r2SCAN on r2SCAN+rVV10 geometries gives tantalum-doped 2H-WSe₂ (P63/mmc) at a doping level of 6.7×10²⁰ atoms/cm³ (4.17% W-site substitution) (bulk layered compound, periodic impurities in the neutral charge state, lattice vectors from r2SCAN+rVV10 before doping, SOC off) (remark: the same calculation in HSE06 missed its lab check) a m*_opt along c (rigid-band model of the undoped host at the same hole density) of 1.19 m_e and a hole optical effective mass perpendicular to c from the rigid bands of the pristine host at equal carrier density of 0.754 m_e.

r2SCAN on HSE06 geometries gives an Oᵢ-B_{C} pair in 4H-carborundum (4H polytype, charge +2, spin 1/2, on the quasi-cubic site of C, about Cs symmetry, nucleus: Si with 4 C at 1.85 to 1.89 Å, 4.46 Å from the atom with the most spin, mean of 2 alike) (remark: the isotropic part lacks core polarization) a ²⁹Si isotropic hyperfine coupling constant of -5.68 MHz and a b(²⁹Si) (A∥ = a + 2b) of -2.23 MHz.

PBEsol on r2SCAN+rVV10 geometries gives Yb impurity replacing Hf at the 180° DW on (010) in the polar o-phase (Pca2_1) of Hf₀.₅Zr₀.₅O₂ (for a defect in the -1 charge state at (0, 0, 0) of the nonpolar parent cell, one per 53 Å² of Pbca-like wall, tetragonal distortion inverted, polar layers in registry, cation layers alternating along c) (remark: not checked against measurements; uncorrected for its images' field, which can attract the wall) a defect–domain-wall binding energy (positive = attractive) of 0.036 eV and an absolute energy difference between the two domains of 0.000 eV.

HSE06 on r2SCAN geometries gives a Zn atom (bonded to 5 O; 2.49 Å from the defect) at interstitial H (charge -1; as a hydroxyl; nearest metals Zn at 2.4 Å, Ga at 2.4 Å, Zn at 2.5 Å, In at 2.7 Å and In at 2.8 Å) in amorphous-phase InGaZnO₄ (remark: such values missed their lab check; a learned potential made the glass; metals trap two of the electrons, and in HSE06 such forms are almost never as stable as charge +1) a C_Q (e²qQ/h) of ⁶⁷Zn of -9.5 MHz.

hybrid DFT (HSE06) predicts that Ge_{As} in zincblende aluminium arsenide in F4̄3m (remark: not checked against measurements) has a q_min (lowest stable charge state) of -1 e.

ωB97M-V/SMD//B3LYP-D4 predicts that the aqueous cleavage of the Si-H bond of Si(OSiH3)3-H (a cluster model of silicon's native oxide) by OH⁻ (3 further explicit waters, etchant at 1 mol/L, associative path) (remark: this method missed its lab check) has an electronic part (gas phase) of the Gibbs activation barrier at 25 °C of -66.8 kJ mol⁻¹, a solvation contribution to the Gibbs free energy of activation (implicit solvent, 25 °C) of 47.7 kJ mol⁻¹, a zero-point energy contribution to the Gibbs free energy of activation at 25 °C of 6.1 kJ mol⁻¹, a thermal enthalpy component of the free energy barrier at 25 °C of -1.6 kJ mol⁻¹ and an entropic contribution (−TΔS‡) to the Gibbs free energy of activation at 25 °C of 60.8 kJ mol⁻¹.

DD-PBE0 on HSE06 geometries predicts that N on O's site in Si2N2O in Cmc21 (charge 0, spin 1/2, about Cs symmetry, nucleus: Si with 4 N at 1.70 to 1.72 Å, 1.7 Å from the atom with the most spin, mean of 2 alike) has a site spin magnetisation (Voronoi-cell integration) of 0.002 electrons.

HSE06 on r2SCAN+rVV10 geometries predicts that wz-GaN with a cation-site Sc concentration of 33.3% (stress-free, Ga₃₂Sc₁₆N₄₈ SQS supercell, one configuration) (remark: this method missed its lab check) has a calculated VBM–CBM gap (counting any defect levels) of 3.74 eV.

DFT-PBEsol gives Ir_{Co} in fluorite-type cobalt disilicide in Fm3̄m (remark: not checked against measurements) an elastic dipole P, with P_ij = P δ_ij (positive for expansion of the host) of 9.7 eV.

TASK on r2SCAN+rVV10 geometries predicts that a short-circuited W(110)/Hf₀.₅Zr₀.₅O₂(001)/W(110) capacitor with a polar Pca2_1 film (8 cation planes thick, ordered alloy, bcc W strained to fit the film, abrupt single-domain model, polarization counted from cubic fluorite, with 1/6 O removed for each outermost cation at its top interface) (remark: not checked against measurements; such voltages were far off in lab checks, mostly with the wrong sign) has a (φ_n^top − φ_n^bottom)/e at zero displacement field of -0.10 V.

ωB97M-V//ωB97X-D3(BJ) gives the removal of one fluorine atom from a free CF₃CH=CHF molecule to leave CF₃CHCH (parent molecule: (E)-1,3,3,3-tetrafluoropropene) (remark: not checked against measurements) a bond strength (BDE, 0 K) of 5.38 eV.

rev-vdW-DF2 predicts that solid Sn(tBu)Cl3 (molecular solid, P21/m, 2 f.u. per primitive cell) (remark: this method missed its lab check on differences between like compounds; melting and decomposition are ignored; this method overstates metal-organics' vapor pressures, on average over tenfold; this functional's sublimation energies depend on the pseudopotentials) has a log10(p_vap/Pa) at 25 °C of 0.4, a log10(p_vap/Pa) at 75 °C of 2.5, a log10(p_vap/Pa) at 125 °C of 4.1 and a T_sub(P_vap = 1 Torr) of 337 K.

DFT-PBEsol predicts that the band of the bend of SiH bonded to three Si (mixed with the rock of BH2 bonded to Si; 7 modes per cell) at the reacting site after the step BH3(g) → BH2* + H* (at two bonded surface atoms (bare Si and bare Si)) on otherwise hydrogen-terminated Si(110) surface (computational cell 1.3 nm² in area) (remark: the product may have lower forms) has an intensity-weighted band center in the harmonic approximation of 596 1/cm.

PBEsol on r2SCAN geometries gives Li migration by the vacancy mechanism in NiAl in Pm-3m (on Ni's site, paired with a vacancy of Ni, rich limits set by the pure elements or spontaneous vacancies, ignoring other compounds) (remark: the same calculation in r2SCAN missed its lab check; an upper bound; diffusion in real samples may be far faster) an E_a for diffusion, equilibrium c_v, Ni-rich of 3.77 eV and an E_a for diffusion, equilibrium c_v, Al-rich of 2.65 eV.

rev-vdW-DF2 predicts that SiHF2 adsorbed on Co/Si-terminated CoSi(100) (remark: this method missed its lab check) has a formation energy w.r.t. HF(g) + SiH₄(g) + H₂(g) of -3.66 eV.

RPBE + dilute-defect thermodynamics gives V_{Al} in Al₆Re in Cmcm (Al 8g site) (remark: not checked against measurements) an effective defect formation energy in the stoichiometric compound at low temperature of 2.05 eV.